Simulation summary

Calculations on diffusion of oxygen along the Σ5 (310)[001] symmetrical tilt grain boundary in body-centered cubic niobium with GGA-PBEsol (remark: the same calculation in r2SCAN missed its lab check) yield an oxygen interstitial migration energy in the [001] direction of 0.42 eV and an oxygen interstitial migration energy in the [1-30] direction of 0.42 eV.